Task: estimate the r2SCAN meta-GGA result for trigonal V$_{2}$HfBaO$_{8}$ [#164] (under biaxial strain of +1% in the (10$\bar{1}$0) plane).
Answer: calculated energy gap 3.52 eV

Q: What does r2SCAN+D3(BJ) give for CdI2-type SnSe$_{2}$ (uniaxial strain ∥ [1$\bar{1}$00]: +0.75%)?
A: The strain-induced change in total energy is 0.456 meV atom⁻¹ and the σ (uniaxial, tension positive) is 0.739 GPa.